Simulation summary

## C (space group Fd-3m), N on C's site next to N on C's site, charge +1, D3d symmetry
HSE06 at r²SCAN's lattice results
average distance between the other nitrogen atom of the defect pair and 3 neighboring carbon atoms: 1.478 Å
average distance between one of the two defect N atoms and 3 neighboring C atoms: 1.478 Å